First-principles data

We ran r²SCAN on an O atom (bonded to 3 Ga; 2.38 Å from the defect) at interstitial H (charge +1; as a hydroxyl; nearest metals Ga at 2.3 Å, Ga at 2.4 Å, Ga at 2.5 Å, Ga at 2.8 Å and Ga at 3.4 Å) in indium gallium oxide (amorphous, 1 In per 5 Ga) (remark: such values missed their lab check; a learned potential made the glass; includes a lasting rearrangement of the glass) and found that its electric quadrupole coupling constant C_Q of the O-17 nucleus is 4.96 MHz and its quadrupole asymmetry parameter η is 0.64.